DFT results

monoclinic Ba2AlGeP [P2_1/m, #11], in the unit cell of Ba2AlSnP by PBEsol => isotropic shear modulus μ (Hill approximation) 11.43 GPa, Hill Young's modulus EH 29.11 GPa, Poisson's ratio (Hill) 0.274, longitudinal acoustic velocity (polycrystalline average) 3.030 km s⁻¹, transverse wave speed cT in a polycrystalline solid 1.692 km s⁻¹
cubic LiTCB (LiBC4N4) [P-43m, #215] by SCAN+rVV10 => calculated E_gap 6.78 eV
orthorhombic gallium orthotantalate (GaTaO4) [Immm, #71] by PBEsol => direction-averaged optical dielectric constant 5.361, long-wavelength refractive index n∞ averaged over polarisation directions 2.316
Hf3V4N7 [C2/m], on the lattice of Hf3Nb4N7 by PBEsol+DMFT => largest screened d-shell local moment in the paramagnetic phase 0.256 μB, maximum instantaneous local moment of a d shell 1.757 μB, quasiparticle mass enhancement 1.441
RbMnSe2 [I-4m2] by SCAN+rVV10 => net magnetic moment μ 1.00 μB/atom
tetragonal Ba-Li-Pt compound BaLiPt [P4/nmm, #129] by HSE06 => calculated E_gap 0.00 eV
orthorhombic hafnium tantalum nickel silicide Hf2TaNiSi4 [Pmm2, #25] by MS2 (remark: doubtful: it includes the strain energy of another functional's geometry) => formation enthalpy -0.25 eV atom⁻¹
rhombohedral Hf-Zn-Ga compound HfZn3Ga3 [R-3m, #166] by HSE06 => frequency of the lowest Γ-point optical mode (negative values denote imaginary frequencies) 53.55 cm^-1
tetragonal cesium scandium iodide Cs2ScI5 [P4/mmm, #123], +0.75% [001] uniaxial strain by PBEsol => strain energy 0.247 meV atom⁻¹, uniaxial normal stress (compression negative) 0.237 GPa
BaTiPb2O6 [F-43m] by PBEsol => formation enthalpy -2.08 eV atom⁻¹
trigonal Sn3Si5C8 [P3m1, #156], 1.5 GPa by r2SCAN+rVV10 => ΔV/V -1.507 %
monoclinic Ag2HgSiSTe3 [Cm, #8] by HSE06 => calculated E_gap 1.08 eV
tetragonal lanthanum cobalt boride LaCo2B2 [I4/mmm, #139] by LDA => density of states N(E) averaged over approximately EF ± 0.2 eV 0.431 states/eV per atom
ZnInSbTe [R3m] by HSE06 => calculated direct gap Eg,dir 0.946 eV
rhombohedral rubidium chromium selenide RbCrSe2 [R-3m, #166], moments aligned in the same direction by LDA => mean atomic volume 23.2 Å3/atom
orthorhombic Ti-Ta-Cu-Pt compound TiTaCu5Pt [Pmm2, #25] by PET-OMat-S (machine-learned potential) => isotropic shear modulus μ (Hill approximation) 52.62 GPa, Hill Young's modulus EH 141.7 GPa, Poisson's ratio (Hill) 0.346, longitudinal acoustic velocity (polycrystalline average) 4.494 km s⁻¹, transverse wave speed cT in a polycrystalline solid 2.179 km s⁻¹, θD from the mean sound velocity 303.3 K